Calculated properties

isolated Bi adatom on W(211) by PBEsol → nearest-neighbor W distance at the saddle point of the minimum-barrier hop 2.87 Å, z_TS − z_top(clean) for the lowest-barrier hop 1.72 Å, q_Bader at the saddle point of the easiest hop -0.15 e, absolute Hirshfeld spin moment of the adatom at the saddle point of the easiest hop 0.00 Bohr magnetons